Calculated properties

- m-hafnia, C-Ta pair (C_{O}–Ta_{Hf}), charge -2, spin 1/2, on the O site with 4 Hf at a mean 2.20 Å, about C1 symmetry, nucleus: Hf with 7 O at 2.05 to 2.26 Å, 3.43 Å from the atom with the most spin: r2SCAN on HSE06 geometries (remark: hardly checked against measurements for such a metal; the isotropic part lacks core polarization) isotropic component of the ¹⁷⁷Hf hyperfine tensor 13.1 MHz, ¹⁷⁷Hf anisotropic hyperfine parameter b (A∥ = a + 2b) 0.33 MHz